With rSCAN, we obtain for a neutral H interstitial in HfTi2GeO8 [Pm] (24-atom cell) (remark: doubtful) a net μ_spin per cell of 1 Bohr magnetons and a max. atomic spin moment ms of 0.307 Bohr magnetons.

With DFT-LDA, we obtain for a neutral P monovacancy (VP) in Ga₄PAs₃ [Amm2, #38] (32 atoms/cell) (remark: doubtful) a net μ_spin per cell of 0.395 Bohr magnetons and a max. atomic spin moment ms of 0.035 Bohr magnetons.

With DFT (PBEsol), we obtain for a neutral Al monovacancy (VAl) (site 4 of 4) in CdAl₄P₄Se [R3m, #160] (40 atoms/cell) a net μ_spin per cell of 1 Bohr magnetons and a max. atomic spin moment ms of 0.147 Bohr magnetons.

Calculations on Ag substituting for Sr in rock-salt SrO [Fm-3m] (1 in 16) with AM05 (remark: doubtful) yield a net μ_spin per cell of 1 Bohr magnetons and a max. atomic spin moment ms of 0.222 Bohr magnetons.

With AK13, we obtain for a neutral Mn-on-P antisite in Ag3MnP2O8 [P-1] (42-atom cell) a net μ_spin per cell of 14 Bohr magnetons and a max. atomic spin moment ms of 3.890 Bohr magnetons.

Calculations on a neutral La monovacancy (VLa) (next to 6 Se) in La₄SSe₅ [Immm, #71] (30 atoms/cell) with HSE06 hybrid DFT (remark: doubtful) yield a net μ_spin per cell of 0.000 Bohr magnetons and a max. atomic spin moment ms of 0.000 Bohr magnetons.

Calculations on a Ca atom occupying a Zr lattice site (CaZr) in monoclinic ZrO₂ (on 1 of 8 sublattice sites) with DFT (PBEsol) yield a net μ_spin per cell of 2 Bohr magnetons and a max. atomic spin moment ms of 0.419 Bohr magnetons.

With AM05, we obtain for a Te atom occupying a Cl lattice site (TeCl) (site 3 of 4) in SrCl₄ [P1̄, #2] (on 1 of 24 sublattice sites) a net μ_spin per cell of 1 Bohr magnetons and a max. atomic spin moment ms of 0.444 Bohr magnetons.